At the r2SCAN level, AlRh$_2$TiLa in #119 shows an average volume per atom of 19.3 Å³ per atom.
At the r2SCAN+rVV10 level, N$_2$TeS$_2$ in #12 shows a bulk modulus divided by modulus of rigidity of 1.58, a compressional wave velocity of 3.15 km/s, a sound velocity v$_T$ (shear mode) of 1.85 km/s, an average elastic wave velocity v$_m$ of 2.05 km/s, a Debye temperature (Θ$_D$) of 213 K and a minimum lattice thermal conductivity of 0.46 W/(m K).
According to r2SCAN+rVV10, Ra$_2$IBrF$_2$ in #99 has an in-plane (ab) hole effective mass of 1.5 m_e and an effective hole mass along the crystallographic c axis of 15 m_e.
At the HSE06 level, MnCuTl$_2$Br$_5$ in #36 shows a maximum absolute site-projected moment within Mn spheres of 4.56 Bohr magnetons.